Computed values

fluorinated wurtzite ZnO(10-10), with 11.9 F per nm², ligand transfer F* + SiCl(CH3)3 → Cl* + SiF(CH3)3, which hands Cl to a top Zn atom (originally bonded to 4 F and 1 O), 1.34 nm² cell by RPBE//r2SCAN+rVV10 (remark: r2SCAN+rVV10 missed its lab check on barriers; the surface is metastable, as it has a lower form) -> activation barrier (from the adsorbed state) 0.75 eV, transition-state energy (relative to the separated reactants) 1.24 eV, reverse barrier (from the adsorbed products) 0.91 eV, overall barrier (largest rise from any state to a later one, desorption included) 1.24 eV
a-Al₂O₃ (7.2 OH/nm²), reaction O-H* + MoCl5 → O-MoCl4* + HCl at a full inhibitor layer of acetylacetone (enol) (bound by Hacac + OH* → C5H7O2* + H2O; 3.6 per nm²), less one molecule per cell,, in-plane cell area 1.11 nm², pressure of the gas 10 Pa by transition-state theory on HSE06-D3(BJ)//r2SCAN+rVV10 (remark: not checked against measurements; a product has no bond to the surface, and might desorb; a surface atom is drawn up, over an unknown barrier; from a constrained structure, not a true saddle; one patch of a glass that a learned potential made; the slab has a lower form; the top may be a constrained point on the way into the layer; with estimated vibrations) -> log10 of the reverse rate constant in s⁻¹ (400 °C) -1.8
W₂C in P-31m, substitutional Si on the W site by PBEsol on r2SCAN geometries (remark: not checked against measurements) -> solution energy (against bulk Si and bulk W) 1.76 eV
carbon migration along a Σ5 [001](310) symmetric tilt grain boundary of bcc-Nb by RPBE (remark: the same calculation in r2SCAN missed its lab check) -> activation energy including any defect formation (along [001]) 1.36 eV, activation energy including any defect formation (along [1-30]) 1.36 eV, activation energy in the easiest direction minus the bulk's 0.01 eV, activation energy in the easiest direction minus the bulk's, plus the segregation energy -0.99 eV